DFT results

Task: estimate the HISS result for an O vacancy with 2 N in place of 2 O beside it near the interface of amorphous HfO2 on amorphous In2O3 (1.3 Å into the amorphous In2O3 from interface 1) (remark: one site in one model; one charge is only metastable; the glass itself may hold the carrier; the same calculation in HSE06 missed its lab check).
Answer: (+2/+1) charge transition level above the a-In₂O₃ VBM 3.09 eV